Simulation summary

Within r2SCAN-L, a neutral Si vacancy in PdNi3GeSi3 (space group R3) (32-atom cell, from the pure elements) (remark: doubtful: it includes the strain energy of another functional's geometry) is found to have a defect formation enthalpy ΔHf of -1.3 eV.